Relaxed structures from a DFT study of Ta on Si's site at the Si core of the basal 30° Shockley partial in SiC (P63mc)

They can include metastable forms and reference structures, such as a clean host or a free molecule. Learned potentials proposed many of the starting structures, and made any amorphous part.

The defect in the dipole's cell (C448Si447Ta, charge +1), relaxed in r2SCAN:
896
Lattice="19.1785 -20.1684 -0.681 18.2296 20.1684 0.7312 0 0 12.3107" pbc="T T T"
Si 11.866 0.266 0.045
Si 20.799 -2.197 0.126
C 15.391 -0.33 0.085
C 17.271 -17.957 0.193
Si 20.836 -17.332 0.197
C 20.892 -5.352 0.24
Si 19.096 -4.729 0.227
C 19.042 -2.834 0.155
C 24.302 -2.834 0.153
Si 15.485 -2.219 0.191
C 15.552 -15.435 0.285
C 20.887 -15.441 0.25
Si 19.114 -14.809 0.261
C 19.14 -12.913 0.291
C 24.501 -12.926 0.316
Si 15.584 -12.288 0.324
Si 20.924 -12.291 0.292
C 15.591 -10.404 0.324
C 20.93 -10.398 0.303
Si 17.367 -9.773 0.302
Si 22.711 -9.766 0.325
C 17.36 -7.88 0.284
C 22.703 -7.862 0.319
Si 15.579 -7.261 0.298
Si 20.913 -7.247 0.283
C 15.56 -5.376 0.27
Si 13.778 -4.756 0.31
Si 24.439 -4.728 0.278
C 13.739 -2.863 0.274
Si 10.248 -2.318 0.336
Ta 26.219 -2.164 0.289
C 13.805 -12.904 0.363
C 10.257 -10.391 0.425
C 26.288 -10.403 0.388
Si 12.036 -9.774 0.374
C 12.032 -7.893 0.355
Si 10.252 -7.285 0.416
Si 26.285 -7.216 0.403
C 10.249 -5.413 0.42
C 26.281 -5.268 0.378
Si 28.071 -9.772 0.455
C 28.067 -7.853 0.485
Si 8.479 -4.784 0.495
C 8.486 -2.906 0.535
C 31.682 -5.355 0.604
Si 29.91 -4.708 0.558
C 29.96 -2.808 0.627
Si 8.667 0.248 0.593
C 3.222 -2.844 0.668
Si 5 -2.221 0.651
Si 31.777 -2.194 0.701
C 5.074 -0.327 0.75
C 31.888 -0.299 0.842
Si 3.327 0.313 0.779
Si 35.427 0.322 0.841
Si 30.156 0.346 0.918
C 3.426 2.203 0.875
Si 7.05 2.787 0.939
C 8.847 2.115 0.99
C 30.203 2.241 1.025
Si 33.743 2.846 0.963
C 7.09 4.686 0.997
Si 5.303 5.337 0.966
Si 7.111 7.858 1.043
Si 28.485 2.978 1.141
Si 10.697 5.296 1.123
Si 32.019 5.375 1.068
C 10.69 7.212 1.126
C 28.49 4.829 1.16
Si 26.71 5.424 1.235
C 26.708 7.298 1.228
Si 12.474 7.85 1.207
Si 28.488 7.906 1.17
C 12.467 9.751 1.218
Si 24.926 10.401 1.226
C 24.929 12.281 1.222
C 24.995 2.26 1.308
C 12.497 4.684 1.258
C 23.181 4.755 1.317
Si 16.075 5.35 1.326
Si 21.401 5.375 1.339
C 16.053 7.246 1.284
C 21.384 7.265 1.307
Si 17.828 7.876 1.304
Si 23.153 7.899 1.282
C 17.819 9.765 1.293
C 23.15 9.777 1.264
Si 14.252 10.387 1.264
Si 19.598 10.399 1.292
C 14.258 12.288 1.285
C 19.606 12.292 1.3
Si 12.48 12.917 1.254
Si 17.831 12.914 1.31
Si 23.16 12.909 1.269
C 17.857 14.804 1.342
C 23.175 14.792 1.301
Si 16.088 15.437 1.343
Si 21.412 15.431 1.338
Si 25.05 0.372 1.435
C 14.339 2.19 1.42
C 19.703 2.217 1.422
Si 12.522 2.786 1.353
Si 17.913 2.838 1.423
Si 23.215 2.872 1.365
C 17.864 4.726 1.356
C 16.138 17.333 1.405
Si 17.929 17.964 1.42
C 23.331 -0.297 1.518
Si 19.797 0.323 1.53
C 18.006 19.859 1.498
C 18.054 -0.321 1.571
Si 14.448 0.299 1.598
C 19.932 -17.959 1.722
Si 18.169 -17.328 1.741
C 16.388 -2.846 1.73
C 21.705 -2.824 1.699
Si 18.141 -2.209 1.684
Si 23.457 -2.178 1.702
C 12.66 -0.351 1.693
C 18.215 -15.439 1.794
Si 16.447 -14.805 1.824
Si 21.792 -14.816 1.798
C 21.818 -12.916 1.829
Si 18.251 -12.29 1.834
C 18.258 -10.402 1.839
Si 20.036 -9.77 1.839
C 14.693 -7.881 1.846
C 20.028 -7.872 1.824
Si 18.244 -7.254 1.816
C 18.222 -5.365 1.779
C 23.573 -5.34 1.826
Si 16.436 -4.739 1.791
Si 21.768 -4.722 1.778
Si 12.825 -2.234 1.806
C 16.47 -12.913 1.854
Si 12.924 -12.274 1.912
Si 23.606 -12.296 1.852
C 12.927 -10.398 1.905
C 23.609 -10.396 1.871
Si 14.701 -9.771 1.866
Si 25.393 -9.764 1.918
C 25.387 -7.846 1.927
Si 12.911 -7.266 1.882
Si 23.591 -7.241 1.866
C 12.892 -5.38 1.865
Si 11.112 -4.758 1.942
C 11.065 -2.832 1.95
Si 9.364 -9.773 1.973
C 9.362 -7.899 1.96
Si 7.589 -7.275 2.021
Si 28.979 -7.241 2.044
C 7.598 -5.4 2.045
Si 27.231 -4.695 1.956
C 27.333 -2.792 1.965
C 29.001 -5.341 2.066
Si 5.839 -4.749 2.105
Si 7.665 -2.259 2.117
Si 32.593 -4.726 2.169
C 5.876 -2.856 2.164
C 32.645 -2.828 2.24
Si 2.351 -2.208 2.218
Si 29.12 -2.172 2.202
C 7.826 -0.366 2.196
Si 34.444 -2.202 2.273
C 2.421 -0.313 2.295
Si 0.67 0.319 2.319
Si 6.026 0.287 2.278
Si 27.645 0.548 2.343
C 34.527 -0.307 2.37
Si 32.772 0.331 2.408
C 6.125 2.176 2.446
Si 4.344 2.82 2.431
C 29.282 -0.297 2.461
C 32.847 2.219 2.497
C 4.394 4.714 2.489
Si 9.78 2.727 2.62
Si 31.097 2.863 2.567
C 9.791 4.646 2.626
C 31.125 4.75 2.613
Si 8 5.308 2.561
C 8.008 7.222 2.587
C 27.621 2.365 2.7
Si 29.372 5.421 2.692
C 29.376 7.296 2.701
Si 9.793 7.847 2.655
C 9.788 9.755 2.683
Si 11.574 10.385 2.749
Si 25.854 2.923 2.82
C 25.828 4.791 2.792
Si 13.394 5.328 2.799
Si 24.053 5.4 2.84
C 13.376 7.23 2.761
C 18.721 7.255 2.849
C 24.043 7.282 2.817
Si 15.155 7.864 2.811
Si 20.493 7.885 2.844
Si 25.817 7.906 2.774
C 15.146 9.758 2.808
C 20.487 9.77 2.829
C 25.815 9.778 2.756
Si 16.928 10.393 2.83
Si 22.263 10.403 2.808
C 11.578 12.292 2.778
C 16.936 12.29 2.844
C 22.269 12.291 2.811
Si 15.158 12.912 2.834
Si 20.498 12.915 2.84
C 11.606 2.136 2.896
C 22.353 2.23 2.923
Si 15.236 2.824 2.948
Si 20.571 2.85 2.947
C 15.19 4.713 2.866
C 20.526 4.736 2.889
Si 18.743 5.362 2.887
C 15.185 14.805 2.867
C 20.519 14.801 2.871
Si 18.754 15.435 2.891
C 18.799 17.329 2.949
C 26.06 -0.267 2.964
Si 22.433 0.34 3.042
C 17.035 2.206 2.972
C 15.4 -0.334 3.129
C 20.692 -0.31 3.088
Si 17.143 0.311 3.085
C 19.04 -2.835 3.239
Si 20.797 -2.197 3.217
C 17.272 -17.957 3.271
Si 20.837 -17.333 3.273
C 20.888 -15.442 3.327
Si 19.114 -14.809 3.338
C 15.56 -5.376 3.344
C 20.89 -5.356 3.322
Si 19.096 -4.73 3.308
C 13.739 -2.867 3.331
C 24.459 -2.794 3.252
Si 15.486 -2.222 3.256
Si 26.26 -2.133 3.332
Si 11.789 0.255 3.294
C 15.553 -15.434 3.362
C 13.806 -12.904 3.44
C 19.14 -12.914 3.368
C 24.499 -12.923 3.393
Si 15.585 -12.288 3.4
Si 20.924 -12.292 3.369
C 15.591 -10.404 3.399
C 20.93 -10.399 3.381
Si 17.367 -9.773 3.379
Si 22.711 -9.768 3.404
C 12.032 -7.893 3.432
C 17.36 -7.88 3.36
C 22.702 -7.865 3.399
Si 15.58 -7.262 3.375
Si 20.913 -7.248 3.363
Si 13.779 -4.758 3.383
Si 24.481 -4.701 3.359
C 10.256 -10.389 3.503
C 26.288 -10.404 3.466
Si 12.036 -9.774 3.45
Si 28.073 -9.775 3.534
Si 10.252 -7.286 3.484
Si 26.287 -7.226 3.482
C 10.247 -5.416 3.491
C 26.285 -5.316 3.454
C 28.07 -7.861 3.562
Si 8.476 -4.79 3.584
Si 29.915 -4.71 3.646
C 8.473 -2.917 3.646
Si 10.227 -2.316 3.597
C 31.685 -5.357 3.685
C 3.222 -2.844 3.739
C 29.978 -2.813 3.733
Si 5.001 -2.221 3.72
Si 31.777 -2.189 3.796
C 5.083 -0.326 3.793
Si 3.331 0.312 3.836
Si 8.592 0.263 3.841
C 31.868 -0.294 3.939
Si 35.429 0.322 3.92
C 3.428 2.203 3.95
Si 30.113 0.355 4.012
Si 7.036 2.803 4.024
Si 33.743 2.847 4.04
Si 5.299 5.342 4.044
C 8.812 2.139 4.086
C 30.207 2.24 4.109
C 7.082 4.696 4.077
Si 32.02 5.375 4.146
Si 7.111 7.857 4.12
C 10.216 -0.506 4.159
Si 28.478 2.929 4.226
C 28.486 4.802 4.24
Si 10.699 5.296 4.197
C 10.691 7.212 4.202
Si 28.487 7.909 4.248
C 12.502 4.688 4.33
Si 26.713 5.418 4.313
C 26.709 7.295 4.305
Si 12.474 7.849 4.285
C 12.467 9.75 4.298
C 23.15 9.777 4.341
Si 14.252 10.386 4.342
Si 24.927 10.401 4.302
C 24.93 12.282 4.298
Si 12.481 12.916 4.332
Si 23.16 12.91 4.345
C 24.999 2.256 4.378
Si 12.535 2.796 4.425
Si 23.222 2.868 4.439
C 17.863 4.725 4.434
C 23.182 4.753 4.393
Si 16.074 5.348 4.405
Si 21.403 5.375 4.416
C 16.052 7.245 4.362
C 21.384 7.265 4.384
Si 17.828 7.876 4.381
Si 23.153 7.899 4.358
C 17.819 9.764 4.37
Si 19.598 10.399 4.37
C 14.259 12.287 4.364
C 19.606 12.292 4.378
Si 17.832 12.914 4.388
C 17.857 14.803 4.421
C 23.176 14.793 4.374
Si 16.089 15.436 4.422
Si 21.413 15.432 4.413
Si 25.108 0.366 4.486
C 14.355 2.191 4.492
C 19.7 2.216 4.501
Si 17.91 2.837 4.502
C 16.14 17.332 4.484
Si 17.93 17.964 4.499
C 23.36 -0.292 4.576
Si 19.787 0.323 4.609
C 18.007 19.859 4.577
C 12.844 -0.366 4.749
C 18.035 -0.32 4.652
Si 14.532 0.298 4.66
C 19.935 -17.96 4.799
Si 18.17 -17.329 4.818
C 16.377 -2.843 4.809
C 21.731 -2.821 4.765
Si 18.133 -2.208 4.762
Si 23.501 -2.177 4.756
C 18.216 -15.44 4.872
Si 16.447 -14.805 4.902
Si 21.789 -14.812 4.877
C 16.47 -12.912 4.932
C 21.816 -12.914 4.907
Si 18.251 -12.291 4.912
Si 23.605 -12.297 4.931
C 18.257 -10.402 4.917
C 23.609 -10.398 4.949
Si 14.706 -9.777 4.943
Si 20.036 -9.77 4.917
C 14.704 -7.894 4.923
C 20.026 -7.873 4.903
Si 18.241 -7.254 4.894
Si 23.596 -7.236 4.94
C 12.926 -5.419 4.943
C 18.217 -5.365 4.857
C 23.582 -5.337 4.894
Si 16.43 -4.738 4.87
Si 21.779 -4.719 4.851
C 27.208 -2.738 4.93
Si 12.869 -2.261 4.88
Si 12.924 -12.273 4.989
C 12.928 -10.397 4.982
Si 25.392 -9.766 4.996
C 9.365 -7.891 5.039
C 25.386 -7.853 5.006
Si 12.928 -7.286 4.959
Si 11.152 -4.837 5.016
Si 27.195 -4.669 5
C 11.165 -3.008 5.019
Si 9.365 -9.769 5.051
Si 7.588 -7.277 5.1
Si 28.97 -7.233 5.12
C 7.59 -5.405 5.125
C 28.979 -5.325 5.142
Si 5.829 -4.755 5.184
Si 32.595 -4.727 5.247
C 5.844 -2.869 5.244
Si 7.602 -2.251 5.199
Si 29.04 -2.15 5.244
C 32.654 -2.831 5.32
Si 2.359 -2.208 5.296
C 7.614 -0.357 5.296
Si 34.447 -2.201 5.353
C 2.44 -0.313 5.372
C 34.533 -0.306 5.445
Si 0.679 0.318 5.396
Si 5.929 0.303 5.369
C 29.168 -0.264 5.519
Si 32.782 0.332 5.477
C 6.101 2.189 5.526
Si 4.334 2.832 5.511
C 32.851 2.221 5.575
Si 31.1 2.865 5.641
C 4.388 4.721 5.567
Si 8.002 5.309 5.638
Si 9.799 2.74 5.687
C 9.796 4.653 5.703
C 31.127 4.751 5.69
C 8.008 7.222 5.665
Si 9.794 7.846 5.733
C 27.592 2.371 5.773
Si 29.373 5.423 5.759
C 13.374 7.228 5.841
C 29.377 7.297 5.774
Si 25.817 7.907 5.85
C 9.788 9.753 5.762
C 25.816 9.78 5.833
Si 11.572 10.388 5.827
C 10.243 -0.515 5.899
Si 25.838 2.93 5.889
C 15.188 4.713 5.947
C 25.821 4.797 5.87
Si 13.392 5.325 5.881
Si 24.05 5.403 5.917
C 18.721 7.255 5.926
C 24.042 7.285 5.895
Si 15.154 7.864 5.889
Si 20.493 7.886 5.921
C 15.145 9.757 5.886
C 20.487 9.771 5.906
Si 16.928 10.393 5.907
Si 22.263 10.404 5.885
C 11.573 12.297 5.855
C 16.935 12.289 5.922
C 22.27 12.292 5.888
Si 15.159 12.912 5.912
Si 20.498 12.916 5.917
C 15.186 14.804 5.946
C 20.521 14.802 5.949
C 25.949 -0.286 6.033
C 11.637 2.155 5.955
C 22.358 2.23 5.998
Si 15.232 2.823 6.028
Si 20.574 2.85 6.023
C 20.527 4.736 5.966
Si 18.744 5.362 5.964
Si 18.755 15.436 5.969
C 18.803 17.331 6.027
Si 22.449 0.338 6.103
Si 27.593 0.554 6.135
C 17.032 2.207 6.053
C 15.391 -0.33 6.24
C 20.702 -0.311 6.158
Si 11.866 0.265 6.201
Si 17.138 0.313 6.182
C 17.272 -17.957 6.349
C 19.046 -2.834 6.309
C 24.43 -2.801 6.334
Si 15.484 -2.219 6.346
Si 20.808 -2.199 6.281
Si 20.836 -17.332 6.352
C 15.553 -15.434 6.441
C 20.887 -15.442 6.406
Si 19.114 -14.809 6.416
C 19.14 -12.914 6.446
Si 20.924 -12.291 6.448
C 17.359 -7.88 6.439
Si 20.914 -7.247 6.439
C 15.559 -5.376 6.425
C 20.893 -5.354 6.395
Si 19.099 -4.73 6.382
Si 24.471 -4.7 6.434
C 13.737 -2.863 6.429
Si 26.205 -2.136 6.361
C 13.805 -12.904 6.518
C 24.501 -12.927 6.471
Si 15.584 -12.288 6.479
C 15.591 -10.404 6.479
C 20.931 -10.399 6.459
C 26.288 -10.405 6.544
Si 12.036 -9.774 6.529
Si 17.367 -9.773 6.457
Si 22.711 -9.766 6.48
C 12.032 -7.892 6.51
C 22.703 -7.862 6.474
Si 15.579 -7.261 6.453
C 26.28 -5.303 6.524
Si 13.778 -4.756 6.465
Si 10.248 -2.318 6.492
C 10.257 -10.39 6.58
Si 28.071 -9.772 6.611
C 28.067 -7.857 6.639
Si 10.252 -7.285 6.571
Si 26.285 -7.218 6.554
C 10.248 -5.413 6.576
Si 8.478 -4.784 6.65
Si 29.903 -4.702 6.71
C 8.486 -2.906 6.691
Si 8.666 0.248 6.747
C 31.678 -5.352 6.76
C 3.222 -2.844 6.823
C 29.947 -2.803 6.777
Si 5 -2.221 6.807
Si 31.765 -2.192 6.856
C 5.074 -0.327 6.905
Si 3.327 0.313 6.934
C 31.884 -0.297 6.997
Si 35.427 0.322 6.997
C 3.426 2.203 7.03
Si 30.149 0.346 7.068
C 8.847 2.115 7.145
Si 7.05 2.787 7.094
Si 33.743 2.847 7.118
Si 5.303 5.337 7.121
C 30.203 2.242 7.18
C 7.09 4.686 7.153
Si 32.019 5.376 7.223
Si 7.111 7.857 7.198
Si 28.482 2.975 7.292
C 28.49 4.828 7.314
Si 10.697 5.296 7.279
C 10.69 7.211 7.282
Si 28.488 7.907 7.324
C 12.496 4.684 7.414
Si 26.71 5.425 7.388
C 16.052 7.246 7.439
C 26.708 7.299 7.382
Si 12.473 7.851 7.363
Si 23.153 7.899 7.436
C 12.466 9.753 7.375
C 17.819 9.765 7.448
C 23.15 9.777 7.419
Si 14.251 10.388 7.419
Si 19.598 10.399 7.447
Si 24.926 10.401 7.381
C 14.256 12.29 7.441
C 24.929 12.281 7.377
Si 12.477 12.92 7.409
Si 23.16 12.909 7.424
C 24.995 2.256 7.458
Si 12.522 2.786 7.509
Si 23.218 2.871 7.517
C 17.864 4.727 7.511
C 23.181 4.755 7.471
Si 16.075 5.35 7.482
Si 21.401 5.376 7.493
C 21.383 7.265 7.462
Si 17.828 7.876 7.459
C 19.606 12.292 7.455
Si 17.831 12.914 7.466
C 17.857 14.804 7.498
C 23.175 14.792 7.456
Si 16.089 15.437 7.5
Si 21.413 15.431 7.494
Si 25.064 0.362 7.57
C 14.339 2.19 7.576
C 19.702 2.217 7.576
Si 17.913 2.839 7.578
C 16.141 17.333 7.563
Si 17.93 17.964 7.577
C 18.053 -0.321 7.724
C 23.336 -0.295 7.669
Si 19.796 0.323 7.681
C 18.006 19.859 7.654
C 21.721 -2.822 7.843
Si 18.139 -2.21 7.835
Si 23.485 -2.179 7.827
C 12.66 -0.351 7.848
Si 14.448 0.299 7.753
C 19.932 -17.959 7.878
Si 18.169 -17.328 7.896
C 18.215 -15.439 7.95
C 18.221 -5.366 7.932
Si 16.435 -4.74 7.945
Si 21.774 -4.72 7.927
C 16.387 -2.847 7.883
Si 16.447 -14.805 7.979
Si 21.792 -14.816 7.954
C 16.47 -12.913 8.009
C 21.818 -12.916 7.985
Si 18.251 -12.291 7.99
Si 23.605 -12.296 8.007
C 18.258 -10.402 7.995
C 23.609 -10.397 8.026
Si 14.701 -9.771 8.021
Si 20.036 -9.77 7.994
C 14.693 -7.881 8.001
C 20.028 -7.873 7.979
Si 12.911 -7.266 8.037
Si 18.243 -7.254 7.97
Si 23.594 -7.235 8.017
C 12.892 -5.38 8.021
C 23.578 -5.336 7.974
C 27.205 -2.719 7.972
Si 12.824 -2.234 7.961
Si 12.924 -12.274 8.067
C 12.927 -10.398 8.06
Si 9.364 -9.773 8.128
Si 25.392 -9.765 8.072
C 9.362 -7.898 8.116
C 25.385 -7.849 8.081
Si 11.111 -4.758 8.098
Si 27.193 -4.657 8.064
C 11.065 -2.832 8.105
Si 7.589 -7.275 8.176
Si 28.968 -7.228 8.195
C 7.598 -5.4 8.2
C 28.976 -5.317 8.217
Si 5.839 -4.749 8.261
Si 32.589 -4.724 8.322
C 5.877 -2.856 8.32
Si 7.665 -2.259 8.273
Si 29.056 -2.156 8.31
C 32.64 -2.826 8.392
Si 2.352 -2.208 8.373
Si 34.442 -2.201 8.427
C 7.827 -0.367 8.351
Si 6.026 0.287 8.433
C 2.422 -0.313 8.451
C 34.525 -0.306 8.524
Si 0.671 0.319 8.474
Si 27.635 0.556 8.493
C 29.272 -0.291 8.613
Si 32.77 0.331 8.56
C 6.125 2.175 8.601
Si 4.344 2.82 8.586
C 4.394 4.714 8.644
C 32.847 2.22 8.652
Si 31.096 2.864 8.72
Si 8 5.309 8.716
C 8.008 7.222 8.743
Si 9.78 2.727 8.775
C 9.791 4.646 8.782
C 31.125 4.75 8.768
Si 29.371 5.422 8.845
Si 9.793 7.847 8.811
C 9.788 9.755 8.839
C 27.617 2.372 8.855
C 25.827 4.798 8.944
C 13.375 7.231 8.917
C 29.376 7.296 8.855
Si 25.817 7.906 8.928
C 25.815 9.778 8.912
Si 11.571 10.39 8.904
C 11.571 12.3 8.933
Si 25.85 2.932 8.963
C 15.19 4.713 9.022
C 20.524 4.738 9.044
Si 13.394 5.329 8.955
Si 18.742 5.363 9.042
Si 24.052 5.403 8.993
C 18.72 7.256 9.004
C 24.042 7.284 8.972
Si 15.155 7.865 8.967
Si 20.492 7.886 8.999
C 15.145 9.758 8.964
C 20.487 9.771 8.984
Si 16.927 10.394 8.985
Si 22.263 10.404 8.963
C 16.934 12.291 9
C 22.269 12.291 8.966
Si 15.157 12.913 8.989
Si 20.498 12.915 8.995
C 15.183 14.807 9.023
C 20.52 14.801 9.027
Si 18.754 15.436 9.046
C 26.044 -0.238 9.127
C 11.605 2.136 9.051
C 17.035 2.206 9.127
C 22.35 2.235 9.074
Si 15.236 2.824 9.103
Si 20.569 2.852 9.1
C 18.8 17.33 9.105
C 20.689 -0.31 9.238
Si 17.143 0.311 9.239
Si 22.428 0.344 9.184
C 15.4 -0.334 9.284
C 17.271 -17.957 9.426
Si 20.838 -17.333 9.428
C 19.036 -2.835 9.387
C 24.433 -2.787 9.406
Si 15.486 -2.222 9.411
Si 20.791 -2.197 9.353
Si 26.206 -2.1 9.397
Si 11.788 0.254 9.449
C 15.553 -15.434 9.518
C 20.888 -15.442 9.483
Si 19.114 -14.809 9.493
C 19.14 -12.914 9.524
C 24.499 -12.923 9.549
Si 20.924 -12.291 9.525
C 20.93 -10.399 9.536
Si 17.367 -9.773 9.534
C 17.36 -7.88 9.515
Si 15.58 -7.262 9.53
Si 20.912 -7.248 9.516
C 15.56 -5.376 9.499
C 20.89 -5.355 9.473
Si 13.779 -4.758 9.538
Si 19.095 -4.73 9.46
Si 24.471 -4.694 9.507
C 13.739 -2.868 9.486
C 13.806 -12.904 9.595
Si 15.585 -12.288 9.556
C 15.591 -10.404 9.554
C 26.287 -10.402 9.621
Si 12.036 -9.774 9.606
Si 22.711 -9.768 9.557
C 12.032 -7.893 9.587
C 22.702 -7.865 9.55
Si 10.252 -7.286 9.64
Si 26.284 -7.22 9.627
C 10.247 -5.416 9.646
C 26.278 -5.301 9.594
C 10.256 -10.389 9.659
Si 28.072 -9.772 9.687
C 28.067 -7.855 9.716
Si 8.476 -4.79 9.739
C 31.676 -5.352 9.838
Si 29.902 -4.704 9.787
C 8.473 -2.917 9.802
Si 10.227 -2.317 9.753
C 3.223 -2.844 9.895
C 29.948 -2.804 9.858
Si 5.001 -2.221 9.876
Si 31.766 -2.186 9.937
C 5.084 -0.326 9.948
Si 3.331 0.312 9.991
Si 8.592 0.264 9.997
C 31.865 -0.293 10.092
Si 35.428 0.322 10.074
C 3.428 2.202 10.105
Si 30.111 0.357 10.156
C 8.811 2.14 10.241
Si 7.036 2.803 10.179
Si 33.743 2.847 10.195
C 7.082 4.696 10.232
Si 5.299 5.343 10.2
C 10.216 -0.507 10.314
C 30.205 2.241 10.264
Si 32.02 5.376 10.301
Si 7.111 7.858 10.276
Si 28.477 2.935 10.375
C 28.485 4.805 10.395
Si 10.699 5.296 10.353
C 10.691 7.212 10.358
Si 12.474 7.851 10.44
Si 28.487 7.909 10.403
C 24.987 2.286 10.523
C 12.502 4.689 10.485
C 23.177 4.761 10.548
Si 26.712 5.42 10.467
C 16.052 7.245 10.517
C 21.382 7.268 10.54
C 26.709 7.296 10.461
Si 17.827 7.876 10.537
Si 23.152 7.9 10.514
C 12.466 9.753 10.452
C 17.819 9.765 10.526
C 23.15 9.778 10.497
Si 14.251 10.388 10.497
Si 19.598 10.399 10.525
Si 24.927 10.402 10.458
C 14.255 12.29 10.518
C 19.606 12.292 10.533
C 24.93 12.282 10.454
Si 12.477 12.92 10.486
Si 17.831 12.914 10.543
Si 23.16 12.91 10.5
C 23.176 14.792 10.529
Si 25.081 0.414 10.601
C 14.355 2.191 10.648
Si 12.535 2.796 10.58
Si 23.212 2.88 10.589
C 17.863 4.725 10.589
Si 16.074 5.348 10.56
Si 21.399 5.379 10.57
C 17.857 14.804 10.576
Si 16.088 15.437 10.576
Si 21.413 15.432 10.569
C 16.139 17.333 10.638
C 23.348 -0.28 10.725
C 19.7 2.216 10.656
Si 17.91 2.837 10.657
Si 17.929 17.964 10.654
C 18.006 19.859 10.732
C 18.035 -0.32 10.806
Si 14.533 0.297 10.815
Si 19.787 0.323 10.762
C 21.704 -2.819 10.908
Si 18.133 -2.208 10.915
Si 23.453 -2.162 10.873
C 12.845 -0.367 10.904
C 19.935 -17.96 10.955
Si 18.17 -17.329 10.974
C 18.216 -15.44 11.027
Si 21.789 -14.812 11.032
Si 18.242 -7.254 11.049
C 18.218 -5.364 11.011
C 23.574 -5.342 11.042
Si 16.43 -4.738 11.024
Si 21.769 -4.718 11.002
C 16.377 -2.843 10.964
C 27.233 -2.751 10.985
Si 12.871 -2.261 11.035
Si 16.447 -14.805 11.057
C 16.47 -12.912 11.087
C 21.817 -12.913 11.063
Si 12.924 -12.273 11.144
Si 18.251 -12.29 11.068
Si 23.605 -12.295 11.086
C 12.928 -10.397 11.138
C 18.258 -10.402 11.073
C 23.609 -10.395 11.104
Si 14.706 -9.777 11.099
Si 20.036 -9.77 11.072
C 14.704 -7.894 11.079
C 20.027 -7.872 11.057
Si 12.928 -7.286 11.115
Si 23.591 -7.24 11.091
C 12.926 -5.419 11.098
Si 27.197 -4.692 11.131
Si 9.365 -9.769 11.206
Si 25.393 -9.762 11.151
C 9.365 -7.891 11.194
C 25.388 -7.842 11.16
Si 11.152 -4.838 11.172
C 11.166 -3.009 11.175
Si 7.588 -7.277 11.255
Si 28.969 -7.234 11.273
C 7.59 -5.405 11.28
C 28.978 -5.321 11.295
Si 5.83 -4.755 11.339
Si 32.592 -4.726 11.398
C 5.844 -2.869 11.399
Si 7.602 -2.251 11.355
Si 29.08 -2.143 11.398
C 32.646 -2.829 11.466
Si 2.358 -2.208 11.451
Si 34.445 -2.201 11.503
C 7.614 -0.357 11.451
C 2.44 -0.313 11.527
Si 5.929 0.303 11.525
C 34.532 -0.306 11.599
Si 0.679 0.318 11.551
Si 32.782 0.333 11.629
C 29.168 -0.262 11.673
C 6.101 2.189 11.681
C 32.85 2.221 11.73
Si 4.334 2.832 11.667
C 4.388 4.721 11.722
Si 9.799 2.74 11.842
Si 31.1 2.865 11.795
C 31.126 4.751 11.845
Si 8.002 5.309 11.793
C 8.008 7.223 11.82
C 27.592 2.384 11.928
C 9.796 4.653 11.858
Si 29.373 5.423 11.915
C 29.377 7.297 11.93
Si 9.793 7.847 11.888
C 9.788 9.756 11.916
Si 25.833 2.937 12.042
C 25.82 4.8 12.026
Si 13.392 5.325 12.036
C 13.374 7.228 11.995
Si 15.154 7.864 12.044
Si 25.817 7.907 12.006
C 15.145 9.758 12.041
C 25.816 9.78 11.989
Si 11.572 10.389 11.982
Si 22.263 10.404 12.041
C 11.572 12.299 12.011
C 22.27 12.292 12.043
C 10.243 -0.515 12.054
C 25.919 -0.202 12.143
C 11.637 2.155 12.11
C 15.188 4.713 12.102
C 20.526 4.737 12.122
Si 18.743 5.362 12.12
Si 24.048 5.406 12.072
C 18.721 7.255 12.082
C 24.041 7.286 12.05
Si 20.493 7.887 12.077
C 20.487 9.771 12.062
Si 16.927 10.393 12.062
C 16.935 12.29 12.077
Si 15.158 12.913 12.067
Si 20.498 12.916 12.072
C 15.184 14.805 12.1
C 20.521 14.802 12.104
Si 18.755 15.436 12.124
C 17.033 2.206 12.209
C 22.357 2.234 12.154
Si 15.232 2.823 12.184
Si 20.572 2.851 12.179
C 18.802 17.331 12.182
C 20.7 -0.31 12.314
Si 17.139 0.312 12.338
Si 22.442 0.343 12.257
Si 27.602 0.575 12.287
